Formula  Symmetry  System  Theory  Remark  Result  experimental value
L12 VRh3  -  Hf_V, 1 in 8  DFT-PBEsol  -  substitution energy -1.28 eV  -
Pt6Ni5Zn  Immm  (001) surface, 5.7 Å film  DFT-PBEsol  -  density of states within about 0.2 eV of the Fermi level 1.598 states/eV per atom; spin polarisation near the Fermi level -36.06 %  -
copper germanium sulphide (Cu2GeS3)  Imm2, No. 44  In_Ge, 1 in 5  PET-OMat-S (machine-learned potential)  -  substitution energy -0.58 eV  -
SrPtTeO6  P312, No. 149  (11-20)-oriented surface, 7.9 Å film  DFT-HSE06  -  surface energy 1.58 J/m²  -
Ta2Te3  C2/m, No. 12  -  HSE06+D3(BJ)  -  density of states within about 0.2 eV of the Fermi level 0.256 states/eV per atom  -
Ti4WMn5  P4/mmm  -  DFT-PBEsol  -  transverse speed of sound in a polycrystal 3.184 km/s; elastic Debye temperature 453.1 K  -
In2Ga3PSb4  R3m, No. 160  -  DFT-r2SCAN  -  lattice constant a 4.366 Å; lattice constant c 53.74 Å; density 5.372 g/cm³; mean distance to the nearest neighbour 2.624 Å; shortest distance between two atoms 2.366 Å  -
WFeCo2  P4/mmm, No. 123  Ni_Fe, 1 in 8  DFT-r2SCAN  -  density of states within about 0.4 eV of the Fermi level 0.760 states/eV per atom  -
BaSn4Sb2  R-3m, No. 166  v_Sn^{0} (10-fold site), 28-atom cell  DFT-HSE06  doubtful  density of states within about 0.4 eV of the Fermi level 0.392 states/eV per atom  -
EuCo2Si2  I4/mmm  -  DFT-PBEsol  -  elastic constant C13 82.45 GPa; elastic constant C33 178.7 GPa; elastic constant C44 107.4 GPa; largest spin moment on one atom 6.591 μB; Poisson's ratio (Hill average) 0.217; longitudinal speed of sound in a polycrystal 5.812 km/s  -
TiIrCoAl  P4mm, No. 99  Cu_Ir, 1 in 8  DFT-r2SCAN  -  lattice constant a 3.009 Å; lattice constant c 5.814 Å; mean distance from the doped site to its 14 nearest neighbours 2.765 Å; change in volume per atom -0.268 %  -
W3MoS7Te  P3m1, No. 156  -  mBEEF  -  theoretical widest gap near the Fermi level 0.358 eV; theoretical gap between filled and empty levels 0.358 eV  -
full-Heusler HfNi2Sn  -  (110)-oriented surface, 8.8 Å film  DFT-PBEsol  -  theoretical band gap 0.00 eV  bulk HfNi2Sn (Heusler, Fm-3m): band gap = 0 eV (a metal, no gap)
Rh7Co2  P-31m, No. 162  -  PBEsol+DMFT  not the ground state  largest lasting moment of a d shell in the paramagnet 0.920 μB; largest instantaneous moment of a d shell 1.733 μB; mass enhancement of the quasiparticles 1.660  -
WMo3S4Se2Te2  P3m1  neutral Se-on-S antisite (site 1 of 4), 36-atom cell  B1WC  -  theoretical widest gap near the Fermi level 0.300 eV; theoretical gap between filled and empty levels 0.300 eV  -
GeSSe  Pmm2, No. 25  -  HSE06+D3  -  volume 25.6 Å³ per atom  -
NaRhSe2  R-3m, No. 166  -  DFT-PBEsol  -  hole mass (harmonic mean over directions) 1.495 m_e; shear modulus (Hill average) 28.12 GPa; Young's modulus (Hill average) 72.68 GPa; elastic constant C11 130.8 GPa; elastic constant C12 45.29 GPa  -
Hf2MoPd  Fm-3m, No. 225  (110)-oriented surface, 4.6 Å film  PBEsol+DMFT  -  largest lasting moment of a d shell in the paramagnet 0.128 μB; largest instantaneous moment of a d shell 1.780 μB; mass enhancement of the quasiparticles 1.064  -
Sc2SbSe  R-3m, No. 166  -  N12  -  density of states within about 0.4 eV of the Fermi level 0.510 states/eV per atom  -
CaPdIn2  Cmcm, No. 63  (001)-oriented surface, 3.9 Å film  LDA (VWN)  -  density of states within about 0.2 eV of the Fermi level 1.191 states/eV per atom  -
Ti6Al2N  P-3m1, No. 164  Ti_Al^{0}, 27-atom cell  DFT-r2SCAN  -  density of states within about 0.4 eV of the Fermi level 0.903 states/eV per atom  -
Ni3AgCu2Sn2  P-4m2  Au substituting for Ag, 1 in 4  DFT-PBEsol  -  substitution energy -0.29 eV  -
Mn6CN2  P-31m  (11-20) surface, 9.4 Å film  DFT-r2SCAN  doubtful  work function 3.54 eV  -
InAlS2  C2/m  N substituting for S (2-fold site), 1 in 16  DFT (LDA)  doubtful: it includes the strain energy of another functional's geometry  substitution energy 1.53 eV  -
PbAt2  R-3m, No. 166  isolated sheet, 1 layer  HLE17  -  theoretical band gap 2.79 eV  -
Ga3B2NP4  R3m  (11-20) surface, 6.9 Å film  DFT-r2SCAN  -  ionization energy 5.46 eV  -
Rb3KThSe4  P1  -  DFT-r2SCAN  -  theoretical band gap 2.03 eV  -
Nb2Pd4TlGa  Pmmm, No. 47  -  r2SCAN+SOC  -  density of states within about 0.4 eV of the Fermi level 0.643 states/eV per atom  -
Mn5Fe2Ni3  Cmmm, No. 65  (110)-oriented surface, 9.3 Å film  DFT-PBEsol  doubtful  work function 4.32 eV  -
LiSrBi  Pnma, No. 62  (100)-oriented surface, 16.2 Å film  DFT-HSE06  -  electron affinity 3.06 eV  -
Mo2VO6  P42/mnm  (001) surface, 4.2 Å film  DFT-PBEsol  -  theoretical band gap 0.00 eV  -
CaRhN  P42/mmc  Ir substituting for Rh, 1 in 8  DFT-PBEsol  -  substitution energy -0.09 eV  -